linear response in r2SCAN run on LiSe3Sn2 (Immm) finished: electron-phonon mass enhancement parameter λ = 1.32